Calculated properties

HSE06 gives a W interstitial in monoclinic HfO₂ (most favourable atomic arrangement for each defect charge) (remark: the supercell may bias an open shell's anisotropy; not checked against measurements) an ε(+2/+1) − E_VBM at ΔV/V = -1.5% (hydrostatic) of 3.936 eV, an ε(+2/+1) − E_VBM at ΔV/V = +1.5% (hydrostatic) of 3.843 eV, a Fermi level above EV at which the stable charge state changes between +2 and +1, with -2% biaxial strain in the (001) plane of 3.771 eV, a Fermi level above EV at which the stable charge state changes between +2 and +1, with +2% biaxial strain in the (001) plane of 4.002 eV, a thermodynamic transition level ε(+2/+1) relative to the valence band maximum, uniaxial stress along [100] giving -1% strain of 3.930 eV and a thermodynamic transition level ε(+2/+1) relative to the valence band maximum, uniaxial stress along [100] giving +1% strain of 3.821 eV.
HSE06 gives a vacancy–S defect pair (V_Al–S_N) in wurtzite AlN (P6₃mc) (most favourable atomic arrangement for each defect charge) (remark: not checked against measurements) an ε(0/-1) − E_VBM at ΔV/V = -1.5% (hydrostatic) of 2.054 eV, an ε(0/-1) − E_VBM at ΔV/V = +1.5% (hydrostatic) of 2.044 eV, a Fermi level above EV at which the stable charge state changes between 0 and -1, with -2% biaxial strain in the (001) plane of 2.335 eV, a Fermi level above EV at which the stable charge state changes between 0 and -1, with +2% biaxial strain in the (001) plane of 1.766 eV, a (0/-1) charge transition level above the VBM at -1% strain under uniaxial stress along [100], most favorable defect orientation of 2.088 eV and a (0/-1) charge transition level above the VBM at +1% strain under uniaxial stress along [100], most favorable defect orientation of 2.006 eV.
HSE06 predicts that La on Al's site next to Y on Al's site in alpha-Al2O3 (R-3c) (in its lowest form at each charge) (remark: the supercell may bias an open shell's anisotropy; not checked against measurements) has an ε(+2/+1) − E_VBM at ΔV/V = -1.5% (hydrostatic) of 0.429 eV, an ε(+2/+1) − E_VBM at ΔV/V = +1.5% (hydrostatic) of 0.493 eV, a Fermi level above EV at which the stable charge state changes between +2 and +1, with -2% biaxial strain in the (001) plane of 0.448 eV, a Fermi level above EV at which the stable charge state changes between +2 and +1, with +2% biaxial strain in the (001) plane of 0.291 eV, a (+2/+1) charge transition level above the VBM at -1% strain under uniaxial stress along [100], most favorable defect orientation of 0.481 eV and a (+2/+1) charge transition level above the VBM at +1% strain under uniaxial stress along [100], most favorable defect orientation of 0.415 eV.
HSE06 gives a N–N defect pair (N_O–N_O) in sinoite (Si₂N₂O) (most favourable atomic arrangement for each defect charge) (remark: the supercell may bias an open shell's anisotropy; not checked against measurements) an ε(+1/0) − E_VBM at ΔV/V = -1.5% (hydrostatic) of 1.795 eV, an ε(+1/0) − E_VBM at ΔV/V = +1.5% (hydrostatic) of 1.769 eV, a Fermi level above EV at which the stable charge state changes between +1 and 0, with -2% biaxial strain in the (001) plane of 1.892 eV, a Fermi level above EV at which the stable charge state changes between +1 and 0, with +2% biaxial strain in the (001) plane of 1.785 eV, a thermodynamic transition level ε(+1/0) relative to the valence band maximum, uniaxial stress along [100] giving -1% strain of 1.812 eV and a thermodynamic transition level ε(+1/0) relative to the valence band maximum, uniaxial stress along [100] giving +1% strain of 1.740 eV.